Simulation summary

rev-vdW-DF2 run on WRh(100) surface in Pmma, slab thickness = 13.2 Å (remark: doubtful: it includes the strain energy of another functional's geometry) finished: surface energy = 2.85 J/m2
r²SCAN run on MnFe2Ni in I4/mmm, neutral Ni vacancy defect, supercell of 36 atoms (remark: doubtful: it relaxed to a cell whose proportions differ from the given one's by over 8%) finished: density of states within about 0.4 eV of the Fermi level = 0.689 states/eV per atom, spin polarisation near the Fermi level = -50.71 %, net spin moment of the cell = 87.92 μB, largest spin moment on one atom = 3.662 μB
HSE12s run on Zr2RhPt3Si4 in P-4m2, neutral Si vacancy defect (site 1 of 3), supercell of 40 atoms finished: density of states within about 0.4 eV of the Fermi level = 0.254 states/eV per atom
rMS-RPBEl run on ZnAl2Se3Te in P1, Ag substitutional on Zn, 1 of 5 replaced finished: net spin moment of the cell = 0.998 μB, largest spin moment on one atom = 0.245 μB
LDA run on Ca5H5BrCl9 in P1, middle dopant–dopant configuration (remark: doubtful: it includes the strain energy of another functional's geometry) finished: interaction energy of the pair (negative for attraction) = 0.000 eV
GGA-PBEsol run on w-BN in P6_3mc, Ni substitutional on B, 1 of 36 replaced finished: net spin moment of the cell = 3 μB, largest spin moment on one atom = 1.444 μB
GGA-PBEsol run on VPd14Ga in P4/mmm, neutral Pd vacancy defect (site 5 of 5), supercell size: 32 atoms, reference: pure elements finished: formation energy = 1.46 eV
HSE run on Gd2Pd2In in P4/mbm finished: theoretical band gap = 0.00 eV